Li4AuCu3 (Pmm2) was studied in DFT-r2SCAN, where its energy of formation equals -0.09 eV/atom.
TaHf2SSe5 (Cm) was studied in r²SCAN+D3(BJ), where its energy of formation equals -1.37 eV/atom.
LiNCO (Pm) was studied in RPA@r²SCAN (remark: doubtful: it includes the strain energy of another functional's geometry), where its energy of formation equals -0.24 eV/atom.
NbO3 (P21/m) was studied in r²SCAN+D3(BJ), where its energy of formation equals -2.22 eV/atom.
Y3CoAl3Si2 (P-62m) was studied in DFT-r2SCAN, where its energy of formation equals -0.74 eV/atom.
Within DFT-HSE06, AlAg3 (Pm-3m) (remark: doubtful: it includes the strain energy of another functional's geometry) is found to have an energy of formation of -0.04 eV/atom.
Within PET-OMat-S (machine-learned potential), Mg2HgZnSeTe3 (Pmm2) is found to have an energy of formation of -0.64 eV/atom.
Nb2MoSiGe5 (C2) was studied in DFT (LDA) (remark: doubtful: it includes the strain energy of another functional's geometry), where its energy of formation equals -0.38 eV/atom.
In5SbTe9 (P31m) was studied in r²SCAN+D4 (remark: doubtful: it includes the strain energy of another functional's geometry), where its energy of formation equals -0.34 eV/atom.
Within rev-vdW-DF2, Au2AlGaO4 (R-3m) (remark: doubtful: it includes the strain energy of another functional's geometry) is found to have an energy of formation of -1.69 eV/atom.
Within DFT-HSE06, LiLaTi2O6 (R3) is found to have an energy of formation of -3.22 eV/atom.
ZnSn4Se5 (R-3m) was studied in PET-OMat-S (machine-learned potential), where its energy of formation equals -0.42 eV/atom.